Simulation summary

H-terminated Si(001)-(2×1), reaction Ge2H6(g) + H* → GeH3* + GeH4(g) (exchange with a surface group; the molecule's Ge atom gives one of its own H atoms to the leaving group, and takes the surface's) at a surface Ge atom next to Ge, surface supercell of 2.36 nm² by transition-state theory on HSE06-D3(BJ)//r2SCAN+rVV10 (remark: not checked against measurements) -> log10 of the rate constant in s⁻¹ from the adsorbed state at 800 °C 6.1, log10 of the rate constant in s⁻¹ from the adsorbed state at 1000 °C 7.3
isolated neutral Br–Br atom pair, ΔE = E_pair − ΣE_atom, lowest electronic state identified by scalar-relativistic PBE0 (remark: not checked against measurements) -> V(r = 0.3 Å) 7896.0 eV, V(r = 0.35 Å) 5318.5 eV, V(r = 0.4 Å) 3711.9 eV, V(r = 0.45 Å) 2643.7 eV, V(r = 0.5 Å) 1946.9 eV, V(r = 0.6 Å) 1096.9 eV